Computed values

SCAN+rVV10 predicts that a neutral Mg-on-In antisite (Mg_In) in intermetallic Mg3RhPt2In3 (P31m) (54-atom cell) has a density of states within about 0.4 eV of the Fermi level of 0.404 states/eV per atom.